Computed values

When a SiHCl₂ surface species on tetragonal MoSi₂(110) with Mo and Si in the outermost layer is calculated with rev-vdW-DF2, the nearest surface Mo distance from adsorbate Cl is 2.67 Å, the nearest surface Mo distance from adsorbate Si is 2.52 Å, the minimum Si(ads)-Si(surf) bond distance is 2.72 Å, the d_Cl–Si of the adsorbed species is 2.33 Å and the d_Si–H of the adsorbed species is 1.50 Å.
When CH(a) → C(a) + H(a) over the Al/Rh-terminated RhAl(110) facet is calculated with rev-vdW-DF2, the C-H bond length in the transition state (breaking bond) is 1.70 Å, the ν_imag of the transition state (magnitude, slab frozen) is 880 cm^-1, the net adsorbate charge at the transition state from Bader analysis is -1.57 e and the ZPE(TS) − ZPE(reactant state) is -0.13 eV.
When gaseous chd (name: 1,3-cyclohexadiene) is calculated with ωB97M-V//ωB97X-D3(BJ), the C 2p character of the vertically ionized orbital is 92 %, the H 1s character of the vertically ionized orbital is 7 % and the root-mean-square (RMS) radius of the orbital from which the electron is removed in vertical ionization is 1.8 Å.
When Pt_Si in β-Si₃N₄ in P6₃/m, hexagonal (total magnetization (μB): 1 for q = -1, 0 for q = -2) is calculated with HISS (remark: the spin is unsure), the mass-weighted lattice relaxation ΔQ between the -1 and -2 charge states is 2.98 amu^½ Å and the ΔR_max between charge states -1 and -2 is 0.18 Å.
We ran rev-vdW-DF2//r2SCAN+rVV10 on the reaction SiH4 → SiH3* + H* (opening one of the surface's Si-Ge bonds) on dimerized (100) face of Si₀.₅Ge₀.₅ (2×1 reconstruction, every dimer atom singly Cl-terminated) (1.22 nm² of surface per supercell) (remark: r2SCAN+rVV10 missed its lab check on barriers; one random arrangement of the alloy) and found that its energy barrier with respect to the adsorbed state is 1.80 eV and its saddle-point energy relative to the isolated reactants is 1.67 eV.
We ran ωB97M-V//ωB97X-D3(BJ) on bond cleavage in gaseous ReOBr⁻ yielding ReO⁻ and a neutral Br atom (remark: not checked against measurements) and found that its dissociation energy at 0 K is 4.55 eV.
When the etch reaction LaF3(s) + 2 HI(g) → LaFI2(g) + 2 HF(g) of bulk LaF3 in P-3c1 is calculated with HSE06-D3(BJ)//r2SCAN+rVV10 (remark: only r2SCAN+rVV10 has a lab check's verdict), the ΔE_rxn per atom removed (overall reaction) is 4.27 eV.
When Coᵢ in TiC in Fm3̄m, cubic is calculated with PBEsol on r2SCAN geometries (remark: not checked against measurements), the E_sol(Co) vs. bulk Co is 5.61 eV.
We ran HISS on O_i near the SiO₂/Si₃N₄ interface (amorphous Si₃N₄ layer, 0.5 Å away from interface 1, bonded to 2 silicon atom(s) when the charge is +1 and 2 when it is -2) (remark: one site in one model; the glass itself may hold the carrier; the same calculation in HSE06 missed its lab check) and found that its thermodynamic transition level ε(+1/0) relative to the valence band maximum of amorphous Si₃N₄ is 0.67 eV.
When the interstitially C-doped Σ17 (1 5̄ 5)/(7̄ 1̄ 1) asymmetric GB (61.9°) in CoSi₂ (C1, fluorite) (site ranked 97 of 107 by stability with a machine-learned interatomic potential (1 = most stable), 0.99 solute atoms/nm²) is calculated with DFT-r2SCAN (remark: not checked against measurements), the solute segregation energy with respect to its preferred site in bulk CoSi₂ (negative = favourable) is 1.06 eV.
We ran rev-vdW-DF2 on the reaction cyclo[C(CH2CH3)(O)CHCHCHCHCH]* → PhEt* + O* on Ru(0001) (PhEt: ethylbenzene) (remark: not checked against measurements) and found that its ΔrE for separately adsorbed species is -1.38 eV.
When NH₂* → NH* + H* on the Al-terminated Al₃Ti(110) surface is calculated with optB88-vdW//rev-vdW-DF2 (remark: the same calculation in rev-vdW-DF2 missed its lab check), the activation energy (Ea) relative to the adsorbed reactant state is 0.89 eV.
We ran DFT-r2SCAN on Al₂O₃ in R3̄c, rhombohedral (corundum structure, (0001)[1̄100] shear, all other stress components relaxed) and found that its length of the most stretched Al–O bond at 0% shear strain is 1.967 Å, its length of the most stretched Al–O bond at 1.4% shear strain is 1.982 Å, its length of the most stretched Al–O bond at 3.5% shear strain is 2.006 Å, its length of the most stretched Al–O bond at 7% shear strain is 2.054 Å, its length of the most stretched Al–O bond at 10.5% shear strain is 2.111 Å and its length of the most stretched Al–O bond at 14% shear strain is 2.181 Å.
When a neutral As atom on Si's site in Si(110) surface covered with adsorbed hydrogen (slab model with a 1.25 nm² lateral cell) is calculated with r2SCAN+rVV10, the mean As–host bond length ⟨d⟩ at a site in the outermost atomic layer is 2.41 Å, the d_mean of the As–host bonds, As in the 2nd atomic layer is 2.42 Å, the mean As–host bond length d_avg at a site in the third atomic layer is 2.43 Å, the mean length of the As atom's bonds to the host (in the fourth atomic layer) is 2.43 Å, the average bond length between an As atom in the sixth atomic layer and its host neighbors is 2.43 Å and the mean length of the As atom's bonds to the host (in the top atomic layer, without that site's H) is 2.39 Å.
We ran DFT-r2SCAN on a Ga atom (bonded to 5 O; to 4 O without the defect; 3.56 Å from the defect) at interstitial H (charge -1; as H on metal; nearest metals Zn at 1.8 Å, In at 1.9 Å, Zn at 2.5 Å, In at 2.7 Å and Ga at 3.3 Å) in non-crystalline In–Ga–Zn oxide with [In]:[Ga]:[Zn] = 3:1:2 (remark: such values missed their lab check; a learned potential made the glass; usually not the lowest form at this charge; includes a lasting rearrangement of the glass) and found that its nuclear quadrupole coupling constant C_Q of ⁷¹Ga is 15.1 MHz and its electric field gradient asymmetry parameter is 0.56.
We ran DFT-r2SCAN on N on O's site in amorphous In-Ga-Zn oxide (In:Ga:Zn = 2:1:2) (remark: a learned potential made the glass; not checked against measurements, and a related check on crystals missed; a single hole may be bound too weakly) and found that its standard deviation over sites of the effective correlation energy U is 0.42 eV.